DFT results

one H2 molecule on free-standing pristine monolayer InSe, in its well within the opening
functional: r2SCAN+rVV10
perpendicular distance d of the centre of mass from the sheet's central plane: 0.00 angstrom
acute angle between the molecule's axis and the sheet's normal: 87 degrees
molecular Bader charge: -0.11 e
minimum distance between H of the molecule and In of the sheet: 2.50 angstrom
H-H bond length in the molecule: 0.756 Å
in-plane dilation Δr of the opening, as the mean displacement of the closest atoms away from the guest: 0.11 angstrom

zinc oxide (ZnO), As atom occupying an O lattice site, in its lowest form at each charge
functional: HSE06
remark: not checked against measurements
change in defect formation energy at -1.5% volumetric strain under hydrostatic deformation, charge state 0: 228 meV
change in defect formation energy at +1.5% volumetric strain under hydrostatic deformation, charge state 0: -224 meV
change in defect formation energy at -2% biaxial strain in the (001) plane for charge state 0: 226 meV
change in defect formation energy at +2% biaxial strain in the (001) plane for charge state 0: -400 meV
strain-induced shift in formation energy for the lowest-energy defect orientation, uniaxial stress along [100], -1% strain, q = 0: 4 meV
strain-induced shift in formation energy for the lowest-energy defect orientation, uniaxial stress along [100], +1% strain, q = 0: -60 meV

amorphous HfO2 slab (OH density 6.7 nm⁻²) after MoOCl4 → MoOCl3(ads) + Cl(ads), reaction MoOCl3* + H2 → MoHOCl2* + HCl, 1.19 nm² cell
functional: rev-vdW-DF2//r2SCAN+rVV10
remark: not checked against measurements; a lower path may exist; one patch of a glass that a learned potential made; the precursor's own reaction is doubtful; the reference surface relaxed to a lower form
ETS − EIS, with the adsorbed state as initial state (IS): 1.21 eV
saddle-point energy relative to the isolated reactants: 1.18 eV

tungsten solute at the Σ11[1-10](113) symmetrical tilt grain boundary in face-centered cubic copper, one solute atom per 0.85 nm²
functional: PBEsol
remark: the same calculation in r2SCAN missed its lab check
ΔE_seg for the most stable segregation site, bulk Cu substitutional reference (negative = attractive): -0.21 eV